* Si–Si bond scission by aqueous HF2⁻ in Si(GeH3)2(OH)-SiH3 (SiGe cluster model), 3 additional explicit H₂O, etchant at 1 mol L⁻¹, associative reaction path: ωB97M-V/C-PCM//B3LYP-D4 (remark: this method missed its lab check; the change with temperature is unreliable) decadic logarithm of the Eyring–Polanyi rate per bond in s⁻¹ at 80 °C with etchant at 1 mol dm⁻³ 0.2
* Co-doped monoclinic ZrO2 (P21/c) with Co on 9.38% of cation sites and charge-compensating vacancies on 4.69% of O sites, zero external stress, random alloy modelled by one Zr29Co3O61 SQS: DFT (PBEsol) (remark: not checked against measurements) ε∞ (mean) 5.37
* B2 ScRh [Pm-3m, No. 221], DFT-r2SCAN optimised crystal structure: r2SCAN+SOC average carrier speed at the Fermi level 7.18 ×10⁵ m/s
* amorphous SiO2 with 4.1 OH per nm², reaction O-H* + CoCp2 → O-Co(C5H5)* + CpH (CoCp2 = bis(cyclopentadienyl)cobalt), 1.45 nm² cell, gas at 10 Pa: transition-state theory on optB88-vdW//r2SCAN+rVV10 (remark: r2SCAN+rVV10 missed its lab check on sticking probabilities; a spin crossing wasn't calculated; one patch of a glass that a learned potential made; other bonds change too; the slab has a lower form) Arrhenius activation energy of the reaction from the adsorbed state at 250 °C 0.71 eV, log10[k(250 °C)/s⁻¹] for the adsorbed precursor state reacting 5.2, log10 of the rate constant of the reverse reaction in s⁻¹ at 250 °C 8.0, log10 γ (γ = reaction probability per collision) at 250 °C -5.6
* silicon dangling bond backed by two Si and one Ge near the interface of HfO2/SiO2 on Si0.75Ge0.25(001) biaxially strained to Si, 0.4 Å into the Si0.75Ge0.25 from interface 1, the upper (001) face of Si0.75Ge0.25 against SiO2, total charge 0, reaction: Si-H → H in one of that atom's back bonds: DFT (r2SCAN) (remark: one path at one site in one model; only H's modes are counted; the same calculation in HSE06 missed its lab check) zero-point energy correction to the forward activation energy, with hydrogen -0.050 eV, ΔZPE of the forward barrier for D -0.035 eV, zero-point energy correction to the reverse barrier for hydrogen -0.021 eV, ZPE correction to the reverse activation energy (D) -0.015 eV, zero-point energy correction to the reaction energy, with hydrogen -0.029 eV, zero-point energy correction to the reaction energy, with deuterium -0.020 eV
* gaseous AlH3(CO), name: carbonyltrihydridoaluminium: ωB97M-V//ωB97X-D3(BJ) E_cation(relaxed, weakly bound fragments) − E_cation(neutral geometry) -1.87 eV
* gas-phase reaction Hf(N(CH3)2)3Cp + SiH3OH → Hf(N(CH3)2)3(OSiH3) + CpH, second reactant: a molecular model of a lone silanol, in its smallest model; surface modeled: silica: ωB97X-D3(BJ) ΔS‡(298 K, 1 bar) relative to separated reactants on the singlet surface -181.0 J/(mol K), zero-point energy correction to the activation enthalpy from separated reactants (singlet pathway) -8.2 kJ mol⁻¹
* 4H-SiC, As_Si-V_C pair, 4H polytype, charge -1, on the C site with 4 Si at 1.89 Å and the Si site with 4 C at 1.89 to 1.90 Å, atom: Si with 3 C at 1.93 to 2.08 Å and 2 Si at 2.56 Å, 1.5 Å from the defect: HSE06 ΔSCF on r2SCAN geometries (remark: such values missed their lab check; the frozen core may make Si's shifts 10 to 20% too large) ΔEB(Si 2p) relative to the same site in the perfect lattice -0.71 eV, Si 2p core-level shift with respect to the site-averaged pristine bulk value -0.69 eV
* reaction RhF6(g) + 2 (CH3)2NNH2(g) → Rh(s) + 2 CH3NCH2(g) + N2(g) + 6 HF(g): RPBE//rev-vdW-DF2 (remark: this method missed its lab check, putting depositions too far uphill) E_elec(products) − E_elec(reactants) -6.93 eV, reaction free energy ΔG(T = 200 °C, pi = 1 bar for each gas) -11.60 eV, reaction free energy ΔG(T = 300 °C, pi = 1 bar for each gas) -12.48 eV, reaction free energy ΔG(T = 400 °C, pi = 1 bar for each gas) -13.37 eV
* bare (111) face of copper, isopropoxodimethylaluminium adsorbed on a full inhibitor layer of acetylacetone (enol) (bound by Hacac → C5H7O2* + ½ H2; 2.7 per nm²), less one molecule per cell,, A = 1.48 nm², P = 10 Pa: transition-state theory on r2SCAN+rVV10 (remark: not checked against measurements; with estimated vibrations) log10 θeq of the intact molecule at 250 °C, neglecting reactions 0.0
* CuBe [Pm-3m], r2SCAN structure: LAK ρ₀ × λ, isotropic constant electron mean free path 6.35 ×10⁻¹⁶ Ω m²
* bare Ir(111), Mo atom (in C4MoO4; bonded to 4 C, and to 3 Ir of the surface) of reacted Mo(CO)6 (split into C4MoO4 (on Ir) and 2 × CO (on Ir)), coverage 0.98 per nm²: r2SCAN ΔSCF on r2SCAN+rVV10 geometries (remark: its lab check passed, but had no case like this; its calibration, in a metal, may not carry over; other products may be lower; less sure for a transition metal in a compound) Mo 3d5/2 core-level binding energy relative to EF (calibrated against one experimental peak) 227.52 eV